First-principles data

According to RPBE, a single Au adatom on Fe(100) has a distance to the nearest Fe atom (at the easiest hop's saddle) of 2.56 Å, a height above the clean surface's outermost atom (at the easiest hop's saddle) of 2.19 Å, a Bader charge (at the easiest hop's saddle) of -0.53 e and a magnitude of its Hirshfeld spin moment (at the easiest hop's saddle) of 0.20 μB.